First-principles data

## amorphous oxide of In and Zn in the atomic ratio 1:5, Zn atom (neighbours O at 1.98, 2.02, 2.02 and 2.49 Å; H at 1.71 Å; nearest metal Zn at 3.12 Å; 1.71 Å from the defect) at interstitial H (charge -1; as H on metal; nearest metals Zn at 1.7 Å, In at 1.9 Å, In at 2.8 Å, Zn at 2.8 Å and Zn at 2.9 Å)
r²SCAN results
remark: such values missed their lab check; a learned potential made the glass; usually not the lowest form at this charge
⁶⁷Zn NQCC (C_Q): 16.1 MHz
EFG asymmetry parameter η: 0.40

## amorphous Ga-Zn oxide (Ga:Zn = 1:2), Zn atom (bonded to 3 O; to 4 O without the defect; 1.63 Å from the defect) at an O vacancy with one H 2.4 Å away (charge -1; as H on metal; the missing O was bonded to 1 Ga and 3 Zn; the metals nearest to the vacant site are Zn at 1.6 Å, Ga at 1.8 Å, Zn at 2.0 Å, Zn at 2.5 Å and Zn at 3.5 Å)
LAK on r2SCAN geometries results
remark: such values missed their lab check; a learned potential made the glass; metals trap two of the electrons, and in HSE06 such forms are almost never as stable as charge +1
⁶⁷Zn NQCC (C_Q): -16.3 MHz

## amorphous oxide of Ga and Zn in the atomic ratio 1:1, Zn atom (bonded to 4 O; 2.49 Å from the defect) (the higher in coupling of 2 such) at interstitial H (charge +1; as a hydroxyl; nearest metals Zn at 2.4 Å, Zn at 2.5 Å, Zn at 2.5 Å, Ga at 3.0 Å and Zn at 3.0 Å)
HSE06 on r2SCAN geometries results
remark: such values missed their lab check; a learned potential made the glass
⁶⁷Zn NQCC (C_Q): 11.5 MHz